With LDA+U, we obtain for LiCrTe2 (P-3m1) (spins up-up-down) a magnetic moment of 0.25 μB per atom.
Calculations on HfReSe3Te (P3m1) with vdW-DF yield a magnetic moment of 0.16 μB per atom.
Calculations on Na2UF6 (Immm) with r2SCAN+SOC yield a magnetic moment of 0.21 μB per atom.
With hybrid DFT (HSE06), we obtain for MnRu$_4$Sn$_3$ (I4/mmm, tetragonal) a magnetic moment of 0.00 μB per atom.
With DFT (LDA), we obtain for Ni$_3$Pt$_4$Cu (P4/mmm, tetragonal) (P = 10 GPa) a magnetic moment of 0.28 μB per atom.
Calculations on Sm3InO (Pm-3m) with BEEF-vdW yield a magnetic moment of 3.59 μB per atom.
Calculations on Mn$_3$Pt$_2$Fe$_3$ (R$\bar{3}$m, rhombohedral) (P = 3 GPa) with DFT-PBEsol (remark: not the ground state) yield a magnetic moment of 1.95 μB per atom.
With DFT (r2SCAN), we obtain for CsReCl$_6$ (R$\bar{3}$m, rhombohedral) a magnetic moment of 0.25 μB per atom.
With DFT (r2SCAN), we obtain for Pd3Co4Ru (Cm) a magnetic moment of 1.32 μB per atom.
Calculations on Cs$_2$TlCrF$_6$ (Fm$\bar{3}$m, cubic) with PBEsol+SOC yield a magnetic moment of 0.30 μB per atom.
With DFT (r2SCAN), we obtain for MgHf$_2$Ni$_9$ (P4/mmm, tetragonal) (+2.4% biaxial (001) strain at constant perpendicular cell length) a magnetic moment of 0.09 μB per atom.
Calculations on BaMn$_3$O$_4$ (Cmmm, orthorhombic) (at the lattice parameters of BaCu$_3$O$_4$) with DFT (r2SCAN) (remark: doubtful) yield a magnetic moment of 1.38 μB per atom.
Calculations on V$_3$CoNi$_3$Si$_5$ (R3m, rhombohedral) with DFT-PBEsol yield a magnetic moment of 0.06 μB per atom.
Calculations on BiCrBr6 (C2) with hybrid DFT (HSE06) yield a magnetic moment of 0.38 μB per atom.
Calculations on HoPo (I4/mmm, tetragonal) (+3% biaxial (001) strain at constant perpendicular cell length) with HSE03 (remark: doubtful: the cells may be in different spin or electronic states, so their differences needn't come from the stated change) yield a magnetic moment of 0.00 μB per atom.
Calculations on Co$_2$PtCu$_4$ (P1, triclinic) with DFT-PBEsol yield a magnetic moment of 0.49 μB per atom.
Calculations on Ni$_5$Pd (P4/mmm, tetragonal) with r2SCAN+rVV10 yield a magnetic moment of 0.66 μB per atom.
Calculations on Mo$_2$V$_2$STe$_7$ (P3m1, trigonal) with r2SCAN+D3(BJ) yield a magnetic moment of 0.17 μB per atom.
Calculations on Fe$_5$Si (P$\bar{3}$m1, trigonal) (-1% isotropic strain within the (0001) plane) with WC yield a magnetic moment of 1.56 μB per atom.
With hybrid DFT (HSE06), we obtain for UNiGa5 (P4/mmm) (remark: not the ground state; doubtful) a magnetic moment of 0.29 μB per atom.
Calculations on HfTa2VO8 (C222) (at 12 GPa) with hybrid DFT (HSE06) yield a magnetic moment of 0.24 μB per atom.
With DFT (r2SCAN), we obtain for SrCu$_2$SbF$_8$ (P$\bar{1}$, triclinic) a magnetic moment of 0.08 μB per atom.
Calculations on RbFeSe2 (C2/c) with PBEsol+SOC yield a magnetic moment of 0.00 μB per atom.
With HSEsol, we obtain for Ir$_2$CoPdSi$_2$ (P3m1, trigonal) (-1% isotropic strain within the (0001) plane) a magnetic moment of 0.32 μB per atom.
With DFT (LDA), we obtain for Fe2Ni9Sn (P4/mmm) a magnetic moment of 0.82 μB per atom.
With rVV10, we obtain for C$_6$H$_{18}$Cr$_2$N$_{12}$ (R$\bar{3}$, rhombohedral) (uniaxially strained by -1.6% along [1$\bar{1}$00]) a magnetic moment of 0.16 μB per atom.
Calculations on Co$_4$Pd$_5$PtNi$_2$ (P1, triclinic) (P1 configuration, 40% heteroatomic pairs) with HISS (remark: doubtful: the cells may be in different spin or electronic states, so their differences needn't come from the stated change) yield a magnetic moment of 1.05 μB per atom.
Calculations on Co3Pt5 (Cmmm) (spins ferromagnetic) with DFT (LDA) yield a magnetic moment of 0.89 μB per atom.
Calculations on Na3Mn2BiO6 (C2) (+2.25% biaxial strain in the (001) plane, other dimensions held) with DD-r2SCANH yield a magnetic moment of 0.00 μB per atom.
With SCAN+rVV10, we obtain for MnCo$_7$ (P$\bar{6}$m2, hexagonal) a magnetic moment of 1.87 μB per atom.
With optB86b-vdW, we obtain for MnGaSn (I4/mmm) (spins alternating (110) planes) a magnetic moment of 0.00 μB per atom.
Calculations on MgCr5Te8 (F-43m) with WC yield a magnetic moment of 1.14 μB per atom.